Computed values

At the DFT-PBEsol level, Se substituting for P in AlP (Imm2) (under -1% of biaxial strain in the (110) plane, 1 in 16) shows a length of lattice vector a of 3.830 Å, a b-axis lattice constant of 3.907 Å, a c-axis lattice parameter of 5.416 Å, a doped-site bond distance d_avg, averaged over the 4 nearest neighbours of 2.521 Å and a lattice volume change on a per-atom basis of 0.408 %.

According to DFT-PBE, the (100) surface plane of orthorhombic Ge2Si4W3 (Fmm2, No. 42) (t_film = 4.6 Å) has a surface energy γ of 1.90 J/m².

According to DFT-PBEsol, the (11-20) surface plane of trigonal ordered CdSe0.5Te0.5 (P3m1, No. 156) (t_film = 8.8 Å) (remark: doubtful: it includes the strain energy of another functional's geometry) has a surface energy γ of 0.23 J/m².

According to DFT-PBE, the (010) surface of GeSi2C2Sn (Cm) (5.2 Å film) has a N(E) within ~0.2 eV of E_F of 0.418 states/eV per atom.

At the DFT-r2SCAN level, a neutral vacant molybdenum site (11-fold site) in monoclinic Al8Mo3 (C2/m, No. 12) (periodic cell with 33 atoms) shows a N(E) within ~0.4 eV of E_F of 0.252 states/eV per atom.

According to DFT-r2SCAN, a neutral K vacancy in KInS2 (R-3m) (28-atom cell) has a calculated width of the largest electronic gap close to E_F of 2.423 eV and a calculated HOMO-LUMO gap of 0.000 eV.

According to DFT-PBEsol, the (11-20) surface plane of L11 CuNi (t_film = 5.0 Å) has a work function φ of 4.21 eV.

According to AM05, silicon incorporated on the aluminum sublattice in rhombohedral Al2Ta3W3 (R32, No. 155) (doped with 12.5% silicon) (remark: doubtful) has a N(E) within ~0.4 eV of E_F of 0.659 states/eV per atom.

According to HSE06@PBE, the (110) surface plane of tetragonal ordered Hf0.5Zr0.5O2 (I4_1/a, No. 88) (t_film = 5.4 Å) has a calculated energy gap of 4.77 eV.

According to PW91, monoclinic ordered Ge0.5Si0.5O2 (P2_1/c, No. 14) has a calculated energy gap of 2.72 eV.

At the PET-OMat-S (machine-learned potential) level, a neutral vacant germanium site (site 1 of 5) in trigonal Ge5Si6Sn (P3m1, No. 156) (36-atom host supercell, chemical potentials taken from the elemental phases) shows a defect formation energy of 3.01 eV.

According to DFT-PBEsol, Sb substituting for Te (site 4 of 4) in Cd5SeTe4 (R3m) (25% Sb) (remark: doubtful) has a net magnetic moment of the simulation cell (spin only) of 0.175 μ_B and a largest on-site spin moment of 0.051 μ_B.

At the MS2 level, a 2D sheet of trigonal SSeW (P3m1, No. 156) (layer count 3) (remark: doubtful) shows an electron affinity χ of 4.01 eV.

According to DFT-PBE, TiVSi4 (F222) has a cell volume per atom of 13.4 Å³/atom.

According to r2SCAN+rVV10, trigonal Mo2S2SeTe (P3m1, No. 156) has a length of lattice vector a of 3.296 Å and a c-axis lattice parameter of 26.02 Å.

According to DFT (LDA), a (110) film of SiS2 (about 10 Å thick) has a calculated lowest direct bandgap of 2.405 eV.

According to DFT (LDA), phosphorus incorporated on the selenium sublattice (site 1 of 3) in trigonal MoSe3TaTe (P3m1, No. 156) (1/12 substitution) has a N(E) within ~0.4 eV of E_F of 0.451 states/eV per atom.

According to HSE06@PBE, the (110) surface of CsRbGeF6 (F-43m) (6.4 Å film) has a calculated lowest direct bandgap of 8.244 eV.

At the DFT (LDA) level, trigonal NiSeTe (P3m1, No. 156) shows a N(E) within ~0.4 eV of E_F of 0.500 states/eV per atom.

According to DFT-r2SCAN, copper incorporated on the lithium sublattice in tetragonal As2Fe2LiZn (P4mm, No. 99) (1/4 substitution) (remark: doubtful: it includes the strain energy of another functional's geometry) has a substitutional energy of 1.24 eV.

According to DFT-PBEsol, the (110) surface plane of tetragonal CHfNTi (P4/mmm, No. 123) (t_film = 8.9 Å) has a N(E) within ~0.2 eV of E_F of 0.242 states/eV per atom.

According to AM05, antimony incorporated on the silicon sublattice in tetragonal Fe2Si2Y (I4/mmm, No. 139) (1/10 substitution) (remark: doubtful: it includes the strain energy of another functional's geometry) has a substitutional energy of 1.38 eV.

At the DFT (LDA) level, a (100)-oriented film of O2Zr (≈9 Å thick, Zr → Hf substitution at the outermost Zr sites) shows a calculated energy gap of 3.18 eV.

According to r2SCAN+rVV10, a sheet of Bi2Sb2S3Te3 (Cm) (1 layer) (remark: doubtful) has an ionization potential (IP) of 5.59 eV.

At the rigid-ion Morse (force field) level, orthorhombic ordered Sn0.5Si0.5O2 (Pnc2, No. 30) shows a cell volume per atom of 10.5 Å³/atom.

According to SCAN, rhombohedral NaSbSeTe (R3m, No. 160) (remark: doubtful) has a harmonic mean of the directional hole effective masses of 0.476 m_e.

According to DFT-PBE, B substituting for C (next to 3 Si and 1 Sn) in Sn2Si3C4Ge (P3m1) (1 in 16) has a length of lattice vector a of 3.441 Å, a c-axis lattice parameter of 14.52 Å, a doped-site bond distance d_avg, averaged over the 4 nearest neighbours of 2.115 Å and a lattice volume change on a per-atom basis of 0.645 %.

At the PBE+D3(BJ) level, In2SbAsSeTe5 (Pm) shows an E_f of -0.18 eV per atom.

At the DFT-PBEsol level, the (001) surface plane of orthorhombic MgPb (Pmma, No. 51) (t_film = 21.4 Å) shows a work function φ of 3.89 eV.

At the PW91 level, the (001) surface plane of cubic Ti (Fm-3m, No. 225) (t_film = 8.2 Å) (remark: doubtful: it includes the strain energy of another functional's geometry) shows a surface energy γ of 1.59 J/m². In experiments on Ti (phase not stated), the mean surface energy is 1.7 J/m² (high temperature, printed temperature unit doubtful).

According to PBE+D3(BJ), trigonal SSeSn (P3m1, No. 156) has a length of lattice vector a of 3.755 Å and a c-axis lattice parameter of 17.87 Å.

According to DFT-PBE, the (010) surface of In3AlP4 (Cm) (4.1 Å film) has an electron affinity χ of 3.61 eV.